Calculated properties

With r2SCAN+rVV10 with HSE06 band edges, we obtain for the cubic ZnAl2O4(110)/zinc-blende AgI(110) heterojunction a valence band offset of the film with respect to the substrate of -1.83 eV and a conduction band offset of the film with respect to the substrate of 1.93 eV.